Simulation summary

When Fe2LaBaO5 (P4/mmm) (AFM, alternating (001) planes) is calculated with r²SCAN (remark: doubtful: it includes the strain energy of another functional's geometry), the energy relative to the ferromagnetic start is 54.04 meV per Fe atom.
We ran LDA on FeSnPb (Ima2) (no spin) (remark: doubtful: it includes the strain energy of another functional's geometry) and found that its energy relative to the ferromagnetic start is 1.76 meV per Fe atom.